DFT results

Cu solute atom in the Σ9 (221)/[1-10] symmetric tilt GB of face-centred cubic Al, A = 0.96 nm² per solute; r2SCAN (remark: this method missed its lab check); min E_seg vs. substitutional solute in bulk Al (E_seg < 0: segregation favored) -0.36 eV